Computed values

pyrochlore Y2Ti2O7 (space group Fd-3m) | r2SCAN | shear modulus: 111 GPa | Young's modulus: 281 GPa
HfPdAl (space group Amm2), (100) surface | r2SCAN | surface energy: 1.78 J/m2
Ir3Zn2Si (space group Cmmm) | r2SCAN | density: 15.38 g/cm³ | energy above competing phases: -13 meV/atom | cohesive energy: 5.29 eV/atom | states at Fermi level: 0.17 per eV per atom
cubic perovskite RbMnF3 | r2SCAN+U | volume: 15.3 Å³/atom
cubic perovskite LiBaH3, ion: H, by: vacancy, directions: 1 | a search for hops corrected in HSE06 (with a learned potential, which alone relaxed some or all structures) | migration barrier for H by vacancies along the easiest path, by HSE06: 0.32 eV
YNi6Zn6 (space group Immm) | r2SCAN | bulk modulus: 142 GPa
Mg3NF3 (space group Pm-3m), (100) surface | r2SCAN | surface energy: 0.90 J/m2
Ti2NbZn (space group F-43m), (210) surface | r2SCAN | surface energy: 1.91 J/m2